DFT results

| Crystal | Symmetry | Case | Theory | EA [eV] |
|---|---|---|---|---|
| (110)-oriented ordered K0.2Na0.8I surface | I4/mmm | 9.8 Å film | HSEsol | 1.87 |